1. In2Ga4P3As3 [P3m1]: r²SCAN heat of formation -0.4 eV atom⁻¹
2. Sb3GaSe2S2Te2 [Cm, No. 8]: LDA (remark: doubtful) electron band mass 0.25 m₀